Computed values

formula & functional & remark & log10 of the high-pressure rate constant in s⁻¹ (200 °C) & log10 of the high-pressure rate constant in s⁻¹ (300 °C) & log10 of the high-pressure rate constant in s⁻¹ (400 °C) \\
\hline
gas-phase reaction Si(OMe)3(OEt) → SiH(OMe)3 + MeCHO & transition-state theory on PBE0-D3(BJ) & not checked against measurements & -20.0 & -14.2 & -10.2 \\
gas-phase reaction Cu(OtBu) → Cu(OH) + Me2C=CH2 & transition-state theory on CCSD(T)//PBE0-D3(BJ) & not checked against measurements & -12.4 & -7.9 & -4.7 \\
gas-phase reaction Si(iBu)Cl3 → SiHCl3 + Me2C=CH2 & transition-state theory on ωB97M-V//PBE0-D3(BJ) & not checked against measurements & -19.0 & -13.4 & -9.5 \\
gas-phase reaction Al(NHtBu)3 → Al(NH2)(NHtBu)2 + Me2C=CH2 & transition-state theory on ωB97M(2)//PBE0-D3(BJ) & not checked against measurements & -17.5 & -12.0 & -8.2 \\